Computed values

Hf3FeZn2 [Cmmm] by r2SCAN => states at Fermi level with spin-orbit coupling 0.54 per eV per atom, cohesive energy with spin-orbit coupling 4.48 eV/atom
ordered Hf0.5Zr0.5P [P-6m2] by r2SCAN => states at Fermi level with spin-orbit coupling 0.29 per eV per atom, cohesive energy with spin-orbit coupling 6.09 eV/atom
Sc4FePt3 [P4/mmm] by r2SCAN => states at Fermi level with spin-orbit coupling 0.70 per eV per atom, cohesive energy with spin-orbit coupling 5.47 eV/atom
VPt5 [Cmmm] by r2SCAN => states at Fermi level with spin-orbit coupling 1.07 per eV per atom, cohesive energy with spin-orbit coupling 5.44 eV/atom
Mn9Au31 [P4/m] by r2SCAN => states at Fermi level with spin-orbit coupling 0.31 per eV per atom
MgHf5Zn6 [Immm] by r2SCAN => states at Fermi level with spin-orbit coupling 0.52 per eV per atom, cohesive energy with spin-orbit coupling 3.59 eV/atom
BaCaAu2In [I-4m2] by r2SCAN => states at Fermi level with spin-orbit coupling 0.56 per eV per atom
Pd6PtSi [R-3] by r2SCAN => states at Fermi level with spin-orbit coupling 0.53 per eV per atom